Computed values

formula & symmetry & system & functional & remark & isotropic part of the zinc-67 hyperfine coupling [MHz] & axial hyperfine parameter b(⁶⁷Zn) (where A∥ = a + 2b) [MHz] \\
\hline
wurtzite ZnO & P63mc & Ag on Zn's site next to a vacancy of O, charge +2, spin 1/2, about Cs symmetry, nucleus: Zn with 4 O at 1.96 to 1.98 Å, 3.52 Å from the atom with the most spin & r2SCAN on HSE06 geometries & the isotropic part lacks core polarization & -6.86 & 1.21 \\